1. Sc2Cu2Sn [Cmmm]: PBEsol wavenumber of the lowest-lying optical phonon at the Brillouin zone centre (negative if imaginary) 87.38 cm⁻¹
2. Zr3Ni4Si2 [P-62m]: PBEsol wavenumber of the lowest-lying optical phonon at the Brillouin zone centre (negative if imaginary) 119.7 cm⁻¹
3. MgNi2H3 [Cmce]: PET-OMat-S (machine-learned potential) wavenumber of the lowest-lying optical phonon at the Brillouin zone centre (negative if imaginary) 75.05 cm⁻¹
4. CaPtCuGa2 [P4/nmm]: PBEsol wavenumber of the lowest-lying optical phonon at the Brillouin zone centre (negative if imaginary) -35.14 cm⁻¹
5. Ru3CuAl6 [Amm2]: PBEsol wavenumber of the lowest-lying optical phonon at the Brillouin zone centre (negative if imaginary) 89.62 cm⁻¹
6. Mo2GeSi3 [P4mm]: MACE-MPA-0 (machine-learned potential) wavenumber of the lowest-lying optical phonon at the Brillouin zone centre (negative if imaginary) 137.7 cm⁻¹
7. CaLaPTe [R3m]: SevenNet-0 (machine-learned potential) wavenumber of the lowest-lying optical phonon at the Brillouin zone centre (negative if imaginary) 82.12 cm⁻¹
8. Ca2RhZn3 [P6_3/mmc]: MACE-MPA-0 (machine-learned potential) wavenumber of the lowest-lying optical phonon at the Brillouin zone centre (negative if imaginary) 74.47 cm⁻¹
9. Rh2Pd7 [P-31m]: PBEsol wavenumber of the lowest-lying optical phonon at the Brillouin zone centre (negative if imaginary) 97.30 cm⁻¹
10. Ti2TaNi2Al5 [P4/mbm]: PBEsol wavenumber of the lowest-lying optical phonon at the Brillouin zone centre (negative if imaginary) 72.41 cm⁻¹
11. ordered InP0.5Sb0.5 [P-3m1]: PET-OMat-S (machine-learned potential) wavenumber of the lowest-lying optical phonon at the Brillouin zone centre (negative if imaginary) 24.99 cm⁻¹
12. Ni2Cu13 [P-1]: PBEsol wavenumber of the lowest-lying optical phonon at the Brillouin zone centre (negative if imaginary) 115.8 cm⁻¹
13. Sc4TiSb5 [I4/mmm]: PBEsol wavenumber of the lowest-lying optical phonon at the Brillouin zone centre (negative if imaginary) 39.85 cm⁻¹
14. Rb2KRhCl6 [P-3m1]: rev-vdW-DF2 wavenumber of the lowest-lying optical phonon at the Brillouin zone centre (negative if imaginary) 42.42 cm⁻¹
15. Mg3RuPd2Sn3 [P-62m]: PET-MAD-S 1.6 (machine-learned potential) wavenumber of the lowest-lying optical phonon at the Brillouin zone centre (negative if imaginary) 92.93 cm⁻¹
16. KAuCl2 [C2/m]: PBEsol wavenumber of the lowest-lying optical phonon at the Brillouin zone centre (negative if imaginary) 79.29 cm⁻¹, mean high-frequency relative permittivity 2.430, mean long-wavelength refractive index 1.559
17. MgY2GeO6 [R-3]: PBEsol wavenumber of the lowest-lying optical phonon at the Brillouin zone centre (negative if imaginary) 82.77 cm⁻¹
18. Mg4PdBi [C2/c]: PET-OMat-S (machine-learned potential) wavenumber of the lowest-lying optical phonon at the Brillouin zone centre (negative if imaginary) 16.96 cm⁻¹
19. SrAg2Al2 [I4/mmm]: PBEsol wavenumber of the lowest-lying optical phonon at the Brillouin zone centre (negative if imaginary) 81.74 cm⁻¹
20. Ag2HgSiS3Se [Cm]: PET-MAD-S 1.6 (machine-learned potential) wavenumber of the lowest-lying optical phonon at the Brillouin zone centre (negative if imaginary) 22.14 cm⁻¹
21. AgCu2Al4 [R-3m]: PET-OMAD-S (machine-learned potential) wavenumber of the lowest-lying optical phonon at the Brillouin zone centre (negative if imaginary) 53.95 cm⁻¹
22. Rb2SrSn2Se4 [C2/m]: PBEsol wavenumber of the lowest-lying optical phonon at the Brillouin zone centre (negative if imaginary) 30.76 cm⁻¹
23. ordered Cd0.8Zn0.2S0.8Te0.2 [R3m]: PBEsol wavenumber of the lowest-lying optical phonon at the Brillouin zone centre (negative if imaginary) 21.36 cm⁻¹
24. ZrPd6Au2 [C2/m]: SevenNet-0 (machine-learned potential) wavenumber of the lowest-lying optical phonon at the Brillouin zone centre (negative if imaginary) 55.50 cm⁻¹
25. CaZn3Ge2 [C2/m]: PBEsol wavenumber of the lowest-lying optical phonon at the Brillouin zone centre (negative if imaginary) 42.69 cm⁻¹
26. NaF3 [R-3m]: PBEsol wavenumber of the lowest-lying optical phonon at the Brillouin zone centre (negative if imaginary) 128.7 cm⁻¹, mean high-frequency relative permittivity 2.414, mean long-wavelength refractive index 1.554, extraordinary minus ordinary refractive index 0.715
27. Ta2WMo2 [Fmm2]: PET-MAD-S 1.6 (machine-learned potential) wavenumber of the lowest-lying optical phonon at the Brillouin zone centre (negative if imaginary) 65.93 cm⁻¹
28. Sc2Pt2Ga [Immm]: MACE-MPA-0 (machine-learned potential) wavenumber of the lowest-lying optical phonon at the Brillouin zone centre (negative if imaginary) 69.29 cm⁻¹
29. Mg4Sc5Rh [P4/mmm]: PET-OMAD-S (machine-learned potential) wavenumber of the lowest-lying optical phonon at the Brillouin zone centre (negative if imaginary) 58.67 cm⁻¹
30. ordered Ta2W2.5Mo0.5 [P4/mmm]: PBEsol wavenumber of the lowest-lying optical phonon at the Brillouin zone centre (negative if imaginary) 48.49 cm⁻¹
31. Zn3SeTe2 [P6_3mc]: PBEsol wavenumber of the lowest-lying optical phonon at the Brillouin zone centre (negative if imaginary) 22.34 cm⁻¹
32. TaAu2Cu [P4mm]: PBEsol wavenumber of the lowest-lying optical phonon at the Brillouin zone centre (negative if imaginary) 67.91 cm⁻¹